Simulation summary

## Li$_{2}$ReBr$_{6}$ (P-31m, no. 162)
DFT (LDA) results
remark: not the ground state
elastic constant C33: 34.33 GPa
elastic constant C44: 6.29 GPa
Poisson's ratio (Hill average): 0.272

## In$_{6}$P$_{3}$BiSb$_{2}$ (P3m1, no. 156)
DFT (LDA) results
energy of formation: -0.06 eV/atom

## wolframite InTaO$_{4}$ (P2/c, no. 13), [100], [010] shear strain component = +2.25%
DFT (LDA) results
computed band gap: 3.53 eV

## MgHg$_{4}$S$_{3}$Se$_{2}$ (R3m, no. 160)
MACE-MPA-0 (machine-learned potential) results
shear modulus (Hill average): 14.14 GPa
Young's modulus (Hill average): 38.42 GPa
elastic constant C11: 68.95 GPa
elastic constant C12: 34.88 GPa
elastic constant C13: 30.49 GPa
elastic constant C33: 78.25 GPa

## Zr$_{3}$VIn$_{2}$C$_{2}$ (P3m1, no. 156)
DFT-HSE06 results
computed band gap: 0.00 eV

## full-Heusler ZrCo$_{2}$Ga (Fm-3m, no. 225), +2% (001) biaxial strain, out-of-plane dimension fixed
rMS-RPBEl results
net moment: 0.25 μB/atom

## Ag2BiSbO4 (C2), on the lattice of K2BiSbO4
DFT (LDA) results
mean electron mass: 0.83 m_e

## 1T-PtSe$_{2}$
AM05 results
density of states within about 0.2 eV of the Fermi level: 0.275 states/eV per atom
mean Fermi velocity: 4.616 10⁵ m/s

## Fe$_{2}$MnPd (Fm-3m, no. 225)
PBEsol+DMFT results
largest lasting moment of a d shell in the paramagnet: 2.999 μB
largest instantaneous moment of a d shell: 3.327 μB

## Ga$_{3}$Al$_{5}$PAs$_{7}$ (Pm, no. 6), constrained to the In$_{3}$Al$_{5}$PAs$_{7}$ lattice
DFT (LDA) results
hole mass (harmonic mean over directions): 0.118 m_e

## VFeCoAg (Pmmm)
DFT-PBEsol results
remark: doubtful
density: 9.173 g/cm³
mean distance to the nearest neighbour: 2.546 Å
lattice constant a: 3.455 Å
lattice constant b: 3.740 Å
lattice constant c: 3.833 Å
mean distance from the Ag site to its 12 nearest neighbours: 2.601 Å

## ZrSn3Se8 (P-3m1), +3.38% shear strain between [11-20] and [0001]
PBEsol0 results
computed band gap: 1.51 eV

## B11 TiAg (P4/nmm), +0.8% uniaxial strain along [110]
PET-OMAD-S (machine-learned potential) results
energy relative to the unstrained cell: 0.071 meV/atom
uniaxial stress, positive in tension: 0.163 GPa

## Fe$_{2}$CoAl$_{2}$Ga$_{2}$ (Fmmm, no. 69), (001) biaxial strain, ε = -4.5%
DFT-PBEsol results
volume: 12.1 Å³/atom

## Zn$_{2}$GaPN$_{4}$ (I-4, no. 82)
DFT-r2SCAN results
volume: 10.6 Å³/atom

## Mn5Ni (P-62m)
DFT-PBEsol results
remark: without LO-TO splitting
top optical phonon: 303 cm-1

## W$_{2}$TiS$_{2}$Se$_{2}$Te$_{2}$ (P3m1, no. 156)
rev-vdW-DF2 results
energy of formation: -0.61 eV/atom

## Ga$_{2}$AlAs$_{3}$ (I-4m2, no. 119), +2.4% (001) biaxial strain, out-of-plane dimension fixed
PET-OMat-S (machine-learned potential) results
remark: without LO-TO splitting
top optical phonon: 344 cm-1

## MgGeSe$_{3}$ (Pnma, no. 62)
LAK results
onset of strong absorption (10 per μm): 1.047 eV
reflectance at 589 nm: 37.35 %
refractive index at 589 nm: 2.990
extinction coefficient at 589 nm: 1.781
refractive index at 193 nm: 1.858
extinction coefficient at 193 nm: 1.984

## Hg$_{2}$Cd$_{3}$Te$_{5}$ (R3m, no. 160)
DFT-PBEsol results
volume: 34.4 Å³/atom

## LaAuO$_{2}$ (Pnnm, no. 58), (010) biaxial strain, ε = +0.5%
DFT-PBEsol results
volume: 16.7 Å³/atom

## Hf$_{6}$Bi$_{2}$P (P-62m, no. 189), constrained to the Ti$_{6}$Bi$_{2}$P lattice
SCAN+rVV10 results
computed band gap: 0.00 eV

## In$_{5}$SbS$_{4}$Te$_{5}$ (P3m1, no. 156), constrained to the Bi$_{5}$SbS$_{4}$Te$_{5}$ lattice
r2SCAN+D3(BJ) results
mean distance to the nearest neighbour: 2.837 Å
mean distance from the In site to its first shell of neighbours: 2.827 Å

## MgCu$_{2}$HfSe$_{4}$ (I-4, no. 82)
DFT-r2SCAN results
volume: 23.8 Å³/atom